Simulation summary

An H atom (neighbours Ga at 1.58 Å (which has 3 O), In at 2.13 Å (4 O); nearest O at 2.59 and 2.79 Å) at an O vacancy holding one H (charge 0; as H on metal; the missing O was bonded to 1 In and 2 Ga; nearest metals Ga at 1.7 Å, In at 2.3 Å, Ga at 2.5 Å, Ga at 3.5 Å and Zn at 3.6 Å) in reduced-density amorphous InGaZnO4 (ρ = 5.53 g cm⁻³) was studied in HSE06 on r²SCAN geometries (remark: not checked against measurements; a learned potential made the glass; it may ionize in a larger cell; this form is never the stable one in HSE06), where its one-third of the trace of the ¹H hyperfine tensor equals 50.3 MHz, its principal ¹H hyperfine coupling constant of least magnitude equals 46.5 MHz, its ¹H hyperfine interaction along the principal axis of second-strongest coupling equals 48.0 MHz and its principal hyperfine parameter A_ii of ¹H (largest in magnitude) equals 56.4 MHz.